crystal  space group  functional  remark  result
Mg8Pt2Au  C2/m  DFT-r2SCAN  -  elastic constant (C11) 76.0 GPa; elastic constant (C12) 47.7 GPa; elastic constant (C13) 38.7 GPa; elastic constant (C22) 121 GPa; elastic constant (C23) 64.7 GPa; elastic constant (C33) 105 GPa
Cr5(PO4)4  P-1  r²SCAN+U  -  elastic constant (C44) 43.1 GPa; elastic constant (C55) 49.9 GPa; elastic constant (C66) 59.1 GPa; elastic constant (C14) 14.6 GPa; elastic constant (C15) -19.5 GPa; elastic constant (C16) -9.8 GPa
Cu10Hg3Zn2Sn5S20  C2  DFT-r2SCAN  -  elastic constant (C44) 40.1 GPa; elastic constant (C55) 23.6 GPa; elastic constant (C66) 37.7 GPa; elastic constant (C15) -9.5 GPa; elastic constant (C25) -0.5 GPa; elastic constant (C35) 9.6 GPa
V6Mo5Pt  Immm  DFT-r2SCAN  -  elastic constant (C44) 75.1 GPa; elastic constant (C55) 146 GPa; elastic constant (C66) 81.9 GPa
Mg2PtZn6  C2/m  DFT-r2SCAN  elastically unstable  elastic constant (C44) -7.0 GPa; elastic constant (C55) 29.2 GPa; elastic constant (C66) 52.8 GPa; elastic constant (C15) -14.5 GPa; elastic constant (C25) -14.2 GPa; elastic constant (C35) -8.9 GPa
Cs2SrThSe4  P2/m  r²SCAN+rVV10  -  elastic constant (C44) 21.5 GPa; elastic constant (C55) 19.4 GPa; elastic constant (C66) 20.9 GPa; elastic constant (C15) -7.4 GPa; elastic constant (C25) 8.6 GPa; elastic constant (C35) -0.7 GPa
Tl3YBi2S6  C2/m  r²SCAN+rVV10  -  elastic constant (C46) 14.8 GPa
RbK2AgO2  Pnnm  DFT-r2SCAN  -  elastic constant (C11) 27.8 GPa; elastic constant (C12) 21.7 GPa; elastic constant (C13) 19.1 GPa; elastic constant (C22) 28.1 GPa; elastic constant (C23) 18.8 GPa; elastic constant (C33) 47.2 GPa